When C at the Σ3 (112) symmetric tilt boundary with a [11̄0] tilt axis in fcc rhodium (interstitial, 2.83 solute atoms per nm²) is calculated with DFT (r2SCAN), the shortest C-Rh contact is 2.01 Å, the Bader partial charge on the C solute is -0.57 e and the change in grain boundary normal expansion with respect to the clean boundary is 0.10 Å.